Q: What does r2SCAN+rVV10 give for a (001)-oriented ferroelectric BaTiO3 film (P4mm) sandwiched between short-circuited ruthenium-terminated RuAl(001) electrodes (17 cation planes thick, ending in BaO, CsCl-type RuAl strained to fit the film, abrupt single-domain model, at the interface that the polarization points toward) (remark: not checked against measurements; the electrode is strained by up to 5.9%)?
A: The out-of-plane separation Δz between the film's outermost cations and the electrode's terminating plane is 2.53 Å, the first-layer buckling of the electrode is 0.27 Å, the areal charge density σ of the nearer electrode half from Bader analysis is -0.53 e/nm², the mean O Bader charge (outermost O sites of the film) is -1.24 e and the maximum vertical offset Δz of the film's O from its outermost cations (positive toward the electrode) is 0.04 Å.

Task: estimate the DFT (r2SCAN) result for symmetric [1-210] tilt GB on the (30-35) plane in hcp Ru (remark: not checked against measurements).
Answer: work of separation per unit area 5.12 J m⁻²